First-principles data

Formula & System & Functional & Remark & Result \\
\hline
In-Ga-Zn oxide (amorphous, 4:1:1 metal atomic ratio) & O atom (bonded to 2 In and 2 Zn at 2.07 to 2.15 Å), defect-free, quenched sample 7 & HSE06 on r2SCAN geometries & such values missed their lab check; a learned potential made the glass & C_Q(¹⁷O) -2.11 MHz \\
a-GaZnO (Ga:Zn = 1:5) & O atom (bonded to 4 Zn at 1.94 to 1.97 Å), defect-free, quenched sample 3 & HSE06 on r2SCAN geometries & such values missed their lab check; a learned potential made the glass & C_Q(¹⁷O) 1.77 MHz \\
In-Ga-Zn oxide (amorphous, 2:1:2 metal atomic ratio) & O atom (bonded to 2 In, 1 Ga and 1 Zn; 3.94 Å from the defect) at interstitial H (charge -1; as H on metal; nearest metals In at 1.8 Å, Zn at 1.9 Å, Ga at 2.7 Å, Zn at 2.8 Å and In at 3.6 Å) & r2SCAN & such values missed their lab check; a learned potential made the glass; usually not the lowest form at this charge; includes a lasting rearrangement of the glass & C_Q(¹⁷O) 2.64 MHz; asymmetry parameter of the nuclear quadrupole interaction 0.30 \\
In-Ga-Zn oxide (amorphous, 3:2:1 metal atomic ratio) & O atom (bonded to 3 In and 1 Ga at 1.98 to 2.32 Å), defect-free, quenched sample 7 & HSE06 on r2SCAN geometries & such values missed their lab check; a learned potential made the glass; the sign means little, as η is near 1 & C_Q(¹⁷O) -2.66 MHz \\
a-InZnO (In:Zn = 2:1) & O atom (bonded to 1 In and 3 Zn; 2.75 Å from the defect) at interstitial H (charge +1; as a hydroxyl; nearest metals Zn at 2.3 Å, Zn at 2.4 Å, In at 2.7 Å, Zn at 2.9 Å and In at 2.9 Å) & HSE06 on r2SCAN geometries & such values missed their lab check; a learned potential made the glass & C_Q(¹⁷O) 4.46 MHz \\
amorphous InGaZnO4 (cooled at 270 K/ps) & O atom (bonded to 1 In, 1 Ga and 1 Zn; 2.46 Å from the defect) at an O vacancy with one H 2.3 Å away (charge -1; as H on metal; the missing O was bonded to 2 In and 2 Zn; the metals nearest to the vacant site are Zn at 1.6 Å, In at 1.8 Å, Zn at 1.9 Å, In at 2.3 Å and Ga at 3.4 Å) & HSE06 on r2SCAN geometries & such values missed their lab check; a learned potential made the glass; it may ionize in a larger cell; metals trap two of the electrons, and in HSE06 such forms are almost never as stable as charge +1; the sign means little, as η is near 1 & C_Q(¹⁷O) 3.69 MHz \\
In-Ga-Zn oxide (amorphous, 1:4:1 metal atomic ratio) & O atom (bonded to 1 In and 2 Ga; 3.94 Å from the defect) at interstitial H (charge +1; as a hydroxyl; nearest metals Zn at 2.4 Å, Ga at 2.5 Å, Ga at 2.5 Å, In at 2.7 Å and In at 2.8 Å) & r2SCAN & such values missed their lab check; a learned potential made the glass & C_Q(¹⁷O) 6.25 MHz; asymmetry parameter of the nuclear quadrupole interaction 0.08 \\
a-GaZnO (Ga:Zn = 2:1) & O atom (bonded to 2 Ga and 2 Zn; 3.77 Å from the defect) at an O vacancy (charge +2; the missing O was bonded to 2 Ga and 1 Zn; nearest metals Zn at 1.9 Å, Ga at 1.9 Å, Ga at 3.0 Å, Zn at 3.3 Å and Ga at 3.5 Å) & LAK on r2SCAN geometries & such values missed their lab check; a learned potential made the glass & C_Q(¹⁷O) -2.17 MHz \\
In-Ga-Zn oxide (amorphous, 2:3:1 metal atomic ratio) & O atom (bonded to 1 In, 1 Ga and 2 Zn; 3.75 Å from the defect) at interstitial H (charge -1; as H on metal; nearest metals Zn at 1.6 Å, Zn at 1.8 Å, In at 2.6 Å, Ga at 3.1 Å and Ga at 3.4 Å) & HSE06 on r2SCAN geometries & such values missed their lab check; a learned potential made the glass; usually not the lowest form at this charge; includes a lasting rearrangement of the glass & C_Q(¹⁷O) -3.10 MHz \\
In-Ga-Zn oxide (amorphous, 3:1:1 metal atomic ratio) & O atom (bonded to 3 In; 2.98 Å from the defect) at an O vacancy holding two H (charge +2; as one H on metal and a hydroxyl; the missing O was bonded to 4 In; nearest metals In at 2.1 Å, In at 2.5 Å, In at 2.6 Å, In at 3.1 Å and In at 3.7 Å) & HSE06 on r2SCAN geometries & such values missed their lab check; a learned potential made the glass & C_Q(¹⁷O) 5.84 MHz \\
a-InZnO (In:Zn = 1:2) & O atom (bonded to 1 In and 3 Zn; 3.31 Å from the defect) at an O vacancy holding one H (charge +1; as H on metal; the missing O was bonded to 2 In and 2 Zn; nearest metals Zn at 1.9 Å, In at 2.3 Å, Zn at 2.6 Å, In at 2.7 Å and Zn at 3.1 Å) & r2SCAN & such values missed their lab check; a learned potential made the glass & C_Q(¹⁷O) -2.46 MHz; asymmetry parameter of the nuclear quadrupole interaction 0.73 \\
amorphous Ga-Zn oxide (Ga:Zn = 5:1) & O atom (bonded to 3 Ga; 3.50 Å from the defect) at interstitial H (charge -1; as a hydroxyl; nearest metals Ga at 2.4 Å, Ga at 2.5 Å, Ga at 2.9 Å, Ga at 3.0 Å and Ga at 3.2 Å) & r2SCAN & such values missed their lab check; a learned potential made the glass; metals trap two of the electrons; includes a lasting rearrangement of the glass & C_Q(¹⁷O) 6.34 MHz; asymmetry parameter of the nuclear quadrupole interaction 0.22 \\
a-InZnO (In:Zn = 1:5) & O atom (bonded to 4 Zn; 3.35 Å from the defect) at an O vacancy (charge +2; the missing O was bonded to 1 In and 3 Zn; nearest metals Zn at 2.4 Å, Zn at 2.5 Å, Zn at 2.7 Å, Zn at 3.1 Å and In at 3.1 Å) & r2SCAN & such values missed their lab check; a learned potential made the glass; includes a lasting rearrangement of the glass & C_Q(¹⁷O) 2.36 MHz; asymmetry parameter of the nuclear quadrupole interaction 0.81 \\
amorphous In-Ga oxide (In:Ga = 1:5) & O atom (bonded to 3 Ga; 2.88 Å from the defect) at an O vacancy holding one H (charge -1; as H on metal; the missing O was bonded to 3 Ga; nearest metals Ga at 1.4 Å, Ga at 1.9 Å, Ga at 2.0 Å, Ga at 3.2 Å and Ga at 3.5 Å) & r2SCAN & such values missed their lab check; a learned potential made the glass; metals trap two of the electrons, and in HSE06 such forms are almost never as stable as charge +1 & C_Q(¹⁷O) 5.68 MHz; asymmetry parameter of the nuclear quadrupole interaction 0.58 \\
amorphous In-Ga oxide (In:Ga = 3:1) & O atom (of a hydroxyl; neighbours Ga at 1.88 Å (which has 5 O), In at 2.16 Å (6 O), In at 2.63 Å (6 O); H at 0.991 Å; 0.99 Å from the defect) at interstitial H (charge -1; as a hydroxyl; nearest metals Ga at 2.3 Å, Ga at 2.4 Å, In at 2.8 Å, In at 3.0 Å and In at 3.1 Å) & LAK on r2SCAN geometries & such values missed their lab check; a learned potential made the glass; it may ionize in a larger cell; metals trap two of the electrons, and in HSE06 such forms are almost never as stable as charge +1; the sign means little, as η is near 1 & C_Q(¹⁷O) 5.57 MHz; asymmetry parameter of the nuclear quadrupole interaction 0.90 \\
In-Ga-Zn oxide (amorphous, 3:1:2 metal atomic ratio) & O atom (bonded to 3 In; 3.71 Å from the defect) at an O vacancy with one H 2.0 Å away (charge -1; as H on metal; the missing O was bonded to 3 In; the metals nearest to the vacant site are In at 1.7 Å, In at 1.7 Å, In at 2.2 Å, Ga at 3.6 Å and Ga at 3.6 Å) & LAK on r2SCAN geometries & such values missed their lab check; a learned potential made the glass; metals trap two of the electrons, and in HSE06 such forms are almost never as stable as charge +1 & C_Q(¹⁷O) 3.57 MHz \\
amorphous In-Ga-Zn oxide (In:Ga:Zn = 10:1:1) & O atom (bonded to 3 In and 1 Ga; 2.65 Å from the defect) at an O vacancy holding two H (charge +2; as one H on metal and a hydroxyl; the missing O was bonded to 3 In and 1 Ga; nearest metals Ga at 1.8 Å, In at 2.2 Å, In at 2.5 Å, In at 2.8 Å and In at 3.6 Å) & LAK on r2SCAN geometries & such values missed their lab check; a learned potential made the glass; includes a lasting rearrangement of the glass & C_Q(¹⁷O) -1.72 MHz \\
a-InGaO (In:Ga = 1:2) & O atom (bonded to 1 In and 2 Ga; to 2 In and 2 Ga without the defect; 3.12 Å from the defect) at interstitial H (charge +1; as a hydroxyl; nearest metals Ga at 2.3 Å, In at 2.7 Å, Ga at 3.1 Å, In at 3.3 Å and Ga at 3.3 Å) & r2SCAN & such values missed their lab check; a learned potential made the glass & C_Q(¹⁷O) 3.24 MHz; asymmetry parameter of the nuclear quadrupole interaction 0.12 \\
In-Ga-Zn oxide (amorphous, 1:2:1 metal atomic ratio) & O atom (bonded to 1 In and 2 Ga; 2.95 Å from the defect) at an O vacancy (charge +2; the missing O was bonded to 1 In and 2 Ga; nearest metals In at 2.4 Å, Ga at 2.4 Å, Zn at 2.7 Å, Zn at 2.8 Å and Zn at 3.0 Å) & HSE06 on r2SCAN geometries & such values missed their lab check; a learned potential made the glass & C_Q(¹⁷O) 6.01 MHz \\
amorphous In-Ga-Zn oxide (In:Ga:Zn = 1:3:6) & O atom (bonded to 2 In and 2 Zn; 3.72 Å from the defect) at an O vacancy (charge 0; the missing O was bonded to 3 In and 1 Zn; nearest metals In at 2.0 Å, Zn at 2.4 Å, In at 2.5 Å, In at 2.5 Å and In at 3.0 Å) & LAK on r2SCAN geometries & such values missed their lab check; a learned potential made the glass; it may ionize in a larger cell & C_Q(¹⁷O) -2.03 MHz \\
amorphous In-Ga oxide (In:Ga = 1:1) & O atom (bonded to 2 In and 2 Ga; 2.65 Å from the defect) at interstitial H (charge +1; as a hydroxyl; nearest metals In at 2.5 Å, Ga at 2.5 Å, Ga at 2.7 Å, Ga at 3.1 Å and Ga at 3.1 Å) & LAK on r2SCAN geometries & such values missed their lab check; a learned potential made the glass; includes a lasting rearrangement of the glass; the sign means little, as η is near 1 & C_Q(¹⁷O) -2.69 MHz \\
a-InZnO (In:Zn = 1:3) & O atom (bonded to 3 Zn; 2.87 Å from the defect) at interstitial H (charge -1; as a hydroxyl; nearest metals Zn at 2.4 Å, Zn at 2.9 Å, In at 2.9 Å, Zn at 2.9 Å and In at 3.0 Å) & r2SCAN & such values missed their lab check; a learned potential made the glass; it may ionize in a larger cell; metals trap two of the electrons, and in HSE06 such forms are almost never as stable as charge +1; includes a lasting rearrangement of the glass & C_Q(¹⁷O) 4.40 MHz; asymmetry parameter of the nuclear quadrupole interaction 0.82 \\
a-InZnO (In:Zn = 5:1) & O atom (bonded to 2 In and 2 Zn; 2.70 Å from the defect) at interstitial H (charge -1; as a hydroxyl; nearest metals Zn at 2.5 Å, Zn at 2.6 Å, In at 2.7 Å, In at 2.7 Å and In at 2.8 Å) & LAK on r2SCAN geometries & such values missed their lab check; a learned potential made the glass; it may ionize in a larger cell; metals trap two of the electrons, and in HSE06 such forms are almost never as stable as charge +1 & C_Q(¹⁷O) -1.66 MHz \\
In-Ga-Zn oxide (amorphous, 1:1:4 metal atomic ratio) & O atom (bonded to 1 In and 3 Zn; 3.58 Å from the defect) at interstitial H (charge -1; as H on metal; nearest metals Zn at 1.9 Å, In at 1.9 Å, Zn at 2.2 Å, Zn at 2.5 Å and Zn at 3.2 Å) & HSE06 on r2SCAN geometries & such values missed their lab check; a learned potential made the glass; usually not the lowest form at this charge; includes a lasting rearrangement of the glass; the sign means little, as η is near 1 & C_Q(¹⁷O) -2.69 MHz \\